Simulation summary

Calculations on a Ga atom (bonded to 4 O; 2.64 Å from the defect) at interstitial H (charge +1; as a hydroxyl; nearest metals Zn at 2.2 Å, Ga at 2.3 Å, Zn at 2.4 Å, Zn at 2.6 Å and Ga at 2.6 Å) in amorphous Ga-Zn mixed oxide with a molar Ga-to-Zn ratio of 1:1 with HSE06 on r²SCAN geometries (remark: such values missed their lab check; a learned potential made the glass; the sign means little, as η is near 1) yield a ⁷¹Ga quadrupolar coupling constant C_Q of 13.7 MHz.
With r²SCAN+rVV10, we obtain for the reaction S-S + HCl → S-Cl + H-S of one molecule with one S-S bond in amorphous GeS2 (mean over 3 typical bonds) (remark: this method missed its lab check on reaction energies; a learned potential made the glass; many such bonds gave no path) an energy of reaction from the separated gas molecule and glass, negative when energetically favored of 0.50 eV.
Calculations on the C40 VSi2(0001) / 4 atomic planes of hcp Ru(0001) / C40 VSi2(0001) junction (listed from the bottom up, matched at 1:3:1 surface cells, strained by up to 2.2%, close-packed rows parallel) with PBEsol + Landauer transport (remark: the same calculation in r2SCAN missed its lab check on sharp joins of pure metals; an idealized interface) yield a RA product of 3.99 fΩ m².
Calculations on the interstitial-interstitial C–O complex in cubic wolfram in Im3̄m, No. 229 (108-site cell, d(C–O) = 3.63 Å, 1 host neighbor in common, CN(C–W) = 6, CN(O–W) = 4) with PBEsol on rescaled r²SCAN geometries (remark: not checked against measurements; the interaction reaches far, so further shells and periodic images may matter) yield an Eb (positive if bound) of 0.292 eV.
Calculations on Ag on Zn's site in Zn4SeS3 in P-43m (an ordered alloy) with r²SCAN with HSE06 band edges + a polaron self-interaction correction (remark: such peaks were too low in GaN; this method missed its lab check on levels) yield an emission maximum assuming radiative electron capture by a center of charge 0 of 1.88 eV.
Calculations on the reaction Sb(CH3)3(g) → Sb(CH3)2* + CH3* (dissociative adsorption; Sb(CH3)2 goes to the Ga atom and CH3 to the As atom) at two bonded surface atoms (bare Ga and bare As) on clean GaAs(111)A-2×2 (1.66 nm² cell) with transition-state theory on RPBE//r²SCAN+rVV10 (remark: r2SCAN+rVV10 missed its lab check on barriers; a structure isn't fully relaxed) yield a log10(rate/s⁻¹) per free site from the gas at 1 Torr, 400 °C of -17.5, a log10(rate/s⁻¹) per free site from the gas at 1 Torr, 550 °C of -14.0 and a log10(rate/s⁻¹) per free site from the gas at 1 Torr, 700 °C of -11.5.
With PBEsol ΔSCF on r²SCAN+rVV10 geometries, we obtain for a surface Si atom (bonded to 3 Co and 3 Si, and to Cl and Mo of the adsorbate; 0.2 Å below the adsorbate-free surface's top heavy atom) beside intact adsorbed MoCl5 on pristine CoSi₂(111) terminated by a complete Si–Co–Si triple layer (adsorbed at a surface density of 0.91 × 10¹⁴ per cm²) (remark: its lab check passed, but had no case like this; at best metastable, as a reacted form is lower) a Si 2p3/2 binding energy (referenced to the Fermi level, calibrated to one measured line) of 99.49 eV and a silicon 2p3/2 core-electron binding energy shift (ΔCEBE) from the same level in the substrate of -0.09 eV.
Calculations on a single Cr adatom at a close-packed step of Rh(100) with RPBE (remark: the same calculation in r2SCAN+rVV10 missed its lab check on metal adatoms; functionals disagree on its spin) yield an adsorption energy at the step foot, relative to the free atom (negative = bound) of -3.641 eV.
With LC-ωPBE-D3(BJ)/SMD//B3LYP-D4, we obtain for the aqueous cleavage of the Ti-N bond of TiF3-NHTi(OH)3 (a cluster model of the oxidised surface of a nitride of Ti) by HO2⁻ (keeping its O-O bond) (3 further explicit waters, etchant at 1 mol/L, a path on which the metal first binds the new group) (remark: this method missed its lab check; the metal has fewer neighbors than in many solids, so may react far more easily than its film; the metal may hold too few waters; ωB97M-V's barriers on metals are below measured ones; forms with a further bridge, which can be much lower, were left out) a Δ‡G at 25 °C (greatest increase from the reactants or any preceding local minimum) of 29.2 kJ mol⁻¹ and a common logarithm of the transition-state theory (TST) rate per bond per second in 1 molar etchant at 25 °C of 7.7.
Calculations on those unreacted O-H bonds that were held in place (5 per cell) around the step O-H* + SiMe3(NMe2) → O-SiMe3* + HNMe2 on hydroxylated m-HfO₂(001) surface at a bridging OH coverage of 7.6 nm⁻² (1.1 nm² per periodic cell) with finite-field PBEsol (remark: not checked against measurements; each bond is taken as a local mode) yield a ΣI_IR of their stretches (before the step, E ∥ surface normal) of 33 km/mol.
Calculations on molecular O₂ at an interstitial site in a-Ga-Zn-O (Ga:Zn atomic ratio 5:1) (void-adjacent site where it sits as triplet O₂ in charge state 0, neither O bonded to a metal) with DFT-HSE06 (remark: a learned potential made the glass; not checked against measurements, and a related check on crystals missed; one site in one model) yield a (0/2-) level's depth below the conduction band minimum of 1.04 eV and a (0/1-) level's depth below the conduction band minimum of 1.22 eV.
With HSE06 on r²SCAN+rVV10 geometries, we obtain for Mg in place of Hf at the 180° domain wall on (100) in polar orthorhombic (Pca21) Hf0.5Zr0.5O2 (with the tetragonal pattern reversed and the polar layers in register, cations ordered in planes that alternate along c, charge -2, defect at (0, 0, 0) of the non-polar parent's cell, one defect per 51 Å² of wall, wall moving with oxygen crossing the cation plane) (remark: not checked against measurements; the wall slides freely from some places; uncorrected for its images' field, which can attract the wall) a largest overall uphill energy for the domain wall to get past the defect, easier of the two directions of 0.400 eV and a ΔE_barrier for the DW to pass the defect, overall, harder direction of 0.506 eV.